Compound	Symmetry	Case	Method	Remark	Result
β-molybdenum digermanide	-	(001) slab, 12.3 Å thick layer	PBE	doubtful: it includes the strain energy of another functional's geometry	surface energy 1.38 J m⁻²
monoclinic CuAuO4F2	C2, #5	2D form, number of layers: 2	PBE+D3(BJ)	-	ionization potential (IP) 7.01 eV